DFT results

1. Al1 As3 In2(110) (C2221, No. 20), d_slab = 16.9 Å: WC (remark: doubtful: it includes the strain energy of another functional's geometry) surface energy σ 0.83 J/m^2
2. ordered Ta0.25Nb0.75O2F (Pmm2, No. 25): HSE06 mean Nb–neighbor distance (6 nearest neighbors) 1.967 Å
3. CaAg3Ga3 (P21/m), (010) surface, 6.5 Å film: HSE12s work function φ 3.84 eV
4. Ge4 Ni4 Pd3 (Imm2, No. 44): r2SCAN density of states within about 0.4 eV of the Fermi energy 0.406 states/eV per atom
5. Au6 Ga1 Mg5(001) (Immm, No. 71), d_slab = 6.9 Å: PBEsol surface energy σ 0.98 J/m^2
6. ordered Cd0.6Hg0.4Te (Cm, No. 8), S-for-Te substitution (next to 4 Cd), 1/15 substitution: r2SCAN unit-cell parameter a 7.981 Å, lattice parameter b 23.03 Å, c 4.610 Å, avg. dopant–NN distance (4 neighbors) 2.593 Å, per-atom volume change ΔV/V_0 -2.149 %
7. F6 Pb1 Zn1(10-10) (R-3, No. 148), d_slab = 7.6 Å: sX-LDA conduction band minimum below the vacuum level 8.27 eV
8. ordered InP0.25As0.75(010) (Cm, No. 8), d_slab = 10.7 Å: PBEsol surface energy σ 0.57 J/m^2
9. Pd1 Zn2 Zr2 (P4/mbm, No. 127), neutral antisite Zr on the Zn sublattice, vs. pure elements, 30 atoms/cell: PBEsol E_f 1.25 eV
10. Al2 Ni1 Ti1(11-20) (P3m1, No. 156), d_slab = 7.0 Å: HISS work function φ 3.65 eV
11. Ag2 Al1 Co1 S4 (C2, No. 5): r2SCAN volume 20.6 Å3/atom
12. ordered AlP0.8Sb0.2 (I-4, No. 82): DD-r²SCANH calculated largest eigenvalue gap in the neighborhood of the Fermi level 2.332 eV, calculated energy separation between the highest filled and lowest empty states 2.332 eV